DFT results

Q: What does r²SCAN+rVV10, harmonic give for TlP5 (thallium pentaphosphide) (space group Pmc21, No. 26)?
A: The minimum optical phonon frequency at q = 0 (r2SCAN, imaginary given as negative) is 14 cm⁻¹, the r2SCAN wavenumber of the highest optical mode at Γ excluding the non-analytical term is 490 cm⁻¹, the lowest r2SCAN phonon frequency at zone-boundary points q = G/2 (negative if imaginary) is 12 cm⁻¹, the frequency of the leading phonon instability in r²SCAN (negative, 0 if no mode is unstable) is 0 cm⁻¹, the highest lattice vibrational frequency from the r2SCAN meta-GGA is 490 cm⁻¹ and the r²SCAN mean phonon frequency is 247 cm⁻¹.